Simulation summary

- C5 Mo2 Si2 Ti1 in R3m, +1% (0001) biaxial strain: r2SCAN volume 12 Å³/atom
- K1 Nb1 O6 Sc2 in C2/m, at the lattice parameters of KY2NbO6: r2SCAN mean distance to the nearest neighbour 2.061 Å, mean distance from the Sc site to its first shell of neighbours 2.348 Å
- In1 Y2 Zn1 in Fm-3m, +1.5% (110) biaxial strain: CHGNet 0.3.0 (machine-learned potential) lowest optical phonon at the zone centre (negative if imaginary) 42.26 cm⁻¹
- Cr2 O6 Sr3 in I4/mmm: PET-OMat-S (machine-learned potential) shear modulus (Hill average) 63.92 GPa, Young's modulus (Hill average) 161.4 GPa, elastic constant C11 210.4 GPa, elastic constant C12 94.09 GPa, elastic constant C13 54.23 GPa, elastic constant C33 199.3 GPa
- Ca1 H1 Sb1 Zn1 in R-3m: PBEsol (remark: without LO-TO splitting) top optical phonon 1307 cm-1
- wurtzite BeO in P63mc, +4.5% shear strain between [1-100] and [11-20]: r2SCAN+D3(BJ)-ATM (remark: without LO-TO splitting) top optical phonon 902 cm-1; vs measured: unstrained BeO (bromellite, P63mc): highest zone-centre phonon 1097 cm⁻¹ (Raman)
- BaCaAgAu2 in I-4m2: HSE12s computed band gap 0.0 eV
- Fe1 Ga1 Ir1 Sc1 in F-43m: MACE-MPA-0 (machine-learned potential) shear modulus (Hill average) 68.41 GPa, Young's modulus (Hill average) 177.3 GPa, elastic constant C11 211.4 GPa, elastic constant C12 111.7 GPa, elastic constant C44 84.61 GPa, Poisson's ratio (Hill average) 0.296
- Pd1 Rh1 in R-3m: vdW-DF2 computed band gap 0.0 eV
- Ga1 Nb1 O4 in C2/m, +1.5% (001) biaxial strain: DD-PBE0 computed smallest direct gap 5.939 eV
- ordered In0.5Al0.5P0.25Sb0.75 in Pmm2: MACE-MPA-0 (machine-learned potential) energy of formation -0.2 eV/atom
- delafossite CuGaO2, +1% (10-10) biaxial strain: r2SCAN lowest optical phonon at the zone centre (negative if imaginary) 132.3 cm⁻¹
- ordered K0.5Rb0.5NaS in P4mm: WC lowest optical phonon at the zone centre (negative if imaginary) 76.77 cm⁻¹
- Cd1 Mg2 O3 in P-3m1, -0.8% (10-10) biaxial strain: HSE06 computed band gap 3.5 eV
- Ba2RuAlO6 in Fm-3m: r2SCAN (remark: not the ground state) net moment 0.3 μB/atom
- ordered In0.5Ga0.5As0.25Sb0.75 in Pmm2: PBEsol lowest optical phonon at the zone centre (negative if imaginary) 37.74 cm⁻¹
- CaLaRuCu in Amm2: PBEsol+DMFT computed band gap 0.0 eV
- ordered LiMg0.75Zn0.25As in P-43m: PBEsol+D3(BJ) mean electron mass 0.36 m_e
- ordered Zn0.25Cd0.75S0.25Se0.5Te0.25 in Cm: HSE06 computed smallest direct gap 1.349 eV
- Au1 Cu2 S4 Sb1 in I-42m, uniaxially strained by +2% along [001], zero transverse strain: PET-MAD-S 1.6 (machine-learned potential) lowest optical phonon at the zone centre (negative if imaginary) -32.78 cm⁻¹
- Bi1 Cs1 Na2 in Pmmn, uniaxially strained by -1.5% along [010]: PBEsol density of states within about 0.2 eV of the Fermi level 0.145 states/eV per atom, energy relative to the unstrained cell 0.215 meV/atom, uniaxial stress, positive in tension -0.114 GPa
- orthorhombic ZnGeN2 in Pna21: r2SCAN computed band gap 2.3 eV; vs measured: band gap 3.2 eV
- Be1 Hg1 S2 in Cm: M06-2X computed band gap 4.6 eV
- Ba2MgF6 in P-3m1: r2SCAN+D4 static permittivity 12